Simulation summary

Task: estimate the TASK on r²SCAN+rVV10 geometries result for 2H-WS₂:V (P63/mmc, [V] = 5.7×10²⁰ cm⁻³, 3.12% of W sites) (bulk layered structure, periodically repeated neutral impurities, r2SCAN+rVV10 lattice of the pure host, spin-orbit coupling not included) (remark: not checked against measurements).
Answer: Fermi level penetration into the valence band (rigid bands of the pure host, same hole density) 0.371 eV and Fermi-level DOS of the undoped crystal in the rigid-band approximation (RBA) at the same hole density p 2.5e+21 per eV per cm³

Task: estimate the TASK on r²SCAN+rVV10 geometries result for 2H-MoTe₂:Sb (P63/mmc, [Sb] = 5.4×10²⁰ cm⁻³, 2.08% of Te sites) (bulk layered structure, periodically repeated neutral impurities, r2SCAN+rVV10 lattice of the pure host, spin-orbit coupling not included) (remark: not checked against measurements; the sampled k-points may miss some valleys).
Answer: VBM position above E_F 0.097 eV and Fermi level position below the conduction band minimum 1.125 eV

Q: What does LAK on r²SCAN geometries give for Hg-doped InP (F-43m, 6.1×10²⁰ cm⁻³, 3.12% of In sites substituted) (neutral dopants in a periodic supercell, lattice constants fixed at the undoped r2SCAN+rVV10 values, without SOC) (remark: not checked against measurements)?
A: The Fermi level position below the valence band maximum of the undoped host at the same hole concentration with a jellium background is 0.165 eV.

Task: estimate the HSE06 on r²SCAN geometries result for GaSb (F-43m) with 6.25% of the Ga atoms replaced by Zn (1.1×10²¹ cm⁻³) (neutral dopants in a periodic supercell, lattice constants fixed at the undoped r2SCAN+rVV10 values, without SOC) (remark: not checked against measurements).
Answer: Fermi level penetration into the valence band (rigid bands of the pure host, same hole density) 0.386 eV and Fermi-level DOS of the undoped crystal in the rigid-band approximation (RBA) at the same hole density p 4.7e+21 per eV per cm³

Task: estimate the LAK on r²SCAN+rVV10 geometries result for 2H-MoTe₂:V (P63/mmc, [V] = 4.1×10²⁰ cm⁻³, 3.12% of Mo sites) (bulk layered structure, periodically repeated neutral impurities, r2SCAN+rVV10 lattice of the pure host, spin-orbit coupling not included) (remark: not checked against measurements).
Answer: Fermi level penetration into the valence band (rigid bands of the pure host, same hole density) 0.104 eV and Fermi-level DOS of the undoped crystal in the rigid-band approximation (RBA) at the same hole density p 7.1e+21 per eV per cm³

Task: estimate the LAK on r²SCAN geometries result for Cd-doped GaSb (F-43m, 5.5×10²⁰ cm⁻³, 3.12% of Ga sites substituted) (neutral dopants in a periodic supercell, lattice constants fixed at the undoped r2SCAN+rVV10 values, without SOC) (remark: not checked against measurements).
Answer: Fermi level position below the valence band maximum of the undoped host at the same hole concentration with a jellium background 0.254 eV

Task: estimate the LAK on r²SCAN geometries result for InAlP2 (P-4m2) with Zn on 6.25% of the In sites (6.8×10²⁰ cm⁻³) (ordered alloy, periodic array of neutral dopants, at the undoped r2SCAN lattice, no spin-orbit coupling) (remark: not checked against measurements).
Answer: Fermi level position below the valence band maximum of the undoped host at the same hole concentration with a jellium background 0.199 eV

Q: What does HSE06 on r²SCAN geometries give for GaP (F-43m) with 6.25% of the Ga atoms replaced by Cd (1.5×10²¹ cm⁻³) (periodic neutral impurities, r2SCAN lattice of the undoped host, spin-orbit coupling neglected) (remark: not checked against measurements)?
A: The VBM position above E_F is 0.296 eV and the Fermi level position below the conduction band minimum is 2.473 eV.